{"formula": "AgCuNiSn", "sg": "R-3m", "xc": "PBEsol", "elastic constant C33 [GPa]": 230.2, "elastic constant C44 [GPa]": 27.54, "Poisson's ratio (Hill)": 0.406, "longitudinal wave speed c_L in a polycrystal [km/s]": 4.223, "transverse sound velocity v_t of the polycrystalline aggregate [km/s]": 1.678, "Θ_D (elastic) [K]": 231.3}
{"formula": "Sc3AsTe3", "sg": "P2_1/m", "case": "neutral As vacancy (V_As), 28-atom supercell, referenced to the pure elements", "xc": "vdW-DF2", "remark": "doubtful: it includes the strain energy of another functional's geometry", "defect formation enthalpy ΔH_f [eV]": 3.7}
{"formula": "ScHf2Al9", "sg": "P4/mmm", "case": "neutral interstitial B (B_i), 24 atoms/cell", "xc": "r2SCAN+SOC", "electronic DOS in a window of about ±0.4 eV centered on the Fermi energy [states/eV per atom]": 0.348}
{"formula": "Cs4RhO4", "sg": "C2/m", "case": "(0 1 0) facet, thickness t = 6.6 Å", "xc": "AM05", "remark": "doubtful: it includes the strain energy of another functional's geometry", "surface energy [J/m2]": 0.4}
{"formula": "MnCo2Ga3", "sg": "P4/mmm", "case": "(1 1 0) facet, thickness t = 3.9 Å", "xc": "PBEsol", "surface energy [J/m2]": 1.8}
{"formula": "Ca2IrRh3", "sg": "R-3m", "xc": "optB88-vdW", "electronic DOS in a window of about ±0.4 eV centered on the Fermi energy [states/eV per atom]": 1.052}
{"formula": "RhNiZn2", "sg": "Fm-3m", "xc": "LDA", "calculated E_g [eV]": 0.0}
{"formula": "NaSrRhF6", "sg": "P312", "case": "La replacing Sr (La_Sr), x_La = 16.7%", "xc": "r2SCAN+rVV10", "calculated maximum gap around the Fermi energy [eV]": 2.224, "calculated HOMO-LUMO gap [eV]": 0.000}
{"formula": "Hf2MoSi2", "sg": "P4/mbm", "case": "(1 0 0) facet, thickness t = 9.9 Å", "xc": "r²SCAN", "surface energy [J/m2]": 2.7}
{"formula": "Sr2AuIn7", "sg": "P4mm", "case": "neutral interstitial B (B_i), 30 atoms/cell", "xc": "HSE06", "electronic DOS in a window of about ±0.4 eV centered on the Fermi energy [states/eV per atom]": 0.256}
{"formula": "BiAsS3", "sg": "Pnma", "case": "(001) surface, 19.5 Å film", "xc": "HSE06", "calculated E_g [eV]": 1.5}
{"formula": "Cs2VF4", "sg": "I4/mmm", "case": "(1 0 0) facet, thickness t = 10.6 Å", "xc": "PBEsol+DMFT", "remark": "not the ground state", "highest long-lived on-site d-electron moment in the paramagnetic (PM) phase [Bohr magnetons]": 2.969, "largest instantaneous d-shell magnetic moment [Bohr magnetons]": 3.003}
{"formula": "Mg4ZnCd3Te8", "sg": "C2", "xc": "r²SCAN", "hole effective mass m_h* harmonically averaged over directions [m_0]": 0.349, "mixing energy relative to MgZnTe2 and MgCdTe2 in the I-42d structure [meV per atom]": 3.302}
{"formula": "La2IrNi4Sb3", "sg": "P-4m2", "case": "neutral Ni vacancy (V_Ni) (site 1 of 3), 30 atoms/cell", "xc": "r²SCAN", "electronic DOS in a window of about ±0.4 eV centered on the Fermi energy [states/eV per atom]": 0.871}
{"formula": "Sr2AgSn5", "sg": "I4mm", "case": "neutral Sn vacancy (V_Sn) (8-fold site), 32-atom supercell, referenced to the pure elements", "xc": "MS-PBEl", "remark": "doubtful: it includes the strain energy of another functional's geometry", "defect formation enthalpy ΔH_f [eV]": 0.8}
{"formula": "perovskite LuGaO3", "case": "(1 0 0) facet, thickness t = 11.0 Å", "xc": "r2SCAN+rVV10", "electron affinity χ [eV]": 3.4}
{"formula": "Ca2Rh2Sb", "sg": "C2/c", "xc": "r²SCAN", "mean atomic volume [Å³ per atom]": 22}
{"formula": "La3MnInS7", "sg": "P63", "xc": "HSE06", "remark": "not the ground state", "mean atomic volume [Å³ per atom]": 24}
{"formula": "MoAl5", "sg": "R-3c", "case": "Bi replacing Mo (Bi_Mo), 1/8 substitution", "xc": "r²SCAN", "electronic DOS in a window of about ±0.4 eV centered on the Fermi energy [states/eV per atom]": 0.339}
{"formula": "W2Al3Ge", "sg": "Amm2", "xc": "r²SCAN", "avg. distance from Al to its 10 NNs [Å]": 2.740}
{"formula": "Sc2Co3Al", "sg": "P6_3/mmc", "case": "(10-10) facet, thickness t = 8.7 Å", "xc": "PBEsol+DMFT", "highest long-lived on-site d-electron moment in the paramagnetic (PM) phase [Bohr magnetons]": 0.632, "largest instantaneous d-shell magnetic moment [Bohr magnetons]": 1.468, "quasiparticle mass enhancement": 1.516}
{"formula": "CoNiAl6", "sg": "P-6m2", "case": "Pt replacing Ni (Pt_Ni), 1/4 substitution", "xc": "revTPSS", "remark": "doubtful: it includes the strain energy of another functional's geometry", "substitution energy E_sub [eV]": -0.7}
{"formula": "IrRu3Pt2Ni2Si8", "sg": "Cm", "xc": "PET-OMat-S (machine-learned potential)", "max. Γ phonon freq. (computed cell) [cm-1]": 418.1, "mixing energy relative to Ir2PtNiSi4 and Ru2PtNiSi4 in the Amm2 structure [meV per atom]": -4.205}
{"formula": "B1 indium nitride", "case": "Ga replacing In (Ga_In), 1/16 substitution", "xc": "PET-OMat-S (machine-learned potential)", "substitution energy E_sub [eV]": -0.1}